DFT results

Calculations on a neutral oxygen vacancy defect in Al3GaO6 [Ia-3] (O-rich) with r2SCAN yield an E_form of 6.26 eV.